Simulation summary

RPBE//rev-vdW-DF2 predicts that the reaction CCHC(C)CHC* → CCHCCHC* + C* on Ru(10-11) has an activation barrier relative to the adsorbed reactant of 1.66 eV. r²SCAN+rVV10//rev-vdW-DF2 gives the surface reaction BHN(CH3)2_ads → BN(CH3)2_ads + H_ads on single-crystal Mo(111) (remark: the same calculation in rev-vdW-DF2 missed its lab check) an activation barrier relative to the adsorbed reactant of 0.23 eV. rev-vdW-DF2 predicts that the reaction RhO(Cp)* → RhO* + (Cp)* on Rh(111) (remark: this method missed its lab check; DFT didn't follow the whole path) has an activation barrier relative to the adsorbed reactant of 0.78 eV. optB88-vdW//rev-vdW-DF2 gives the surface reaction BF2_ads → BF_ads + F_ads on single-crystal Ir(211) (remark: the same calculation in rev-vdW-DF2 missed its lab check) an activation barrier relative to the adsorbed reactant of 0.90 eV.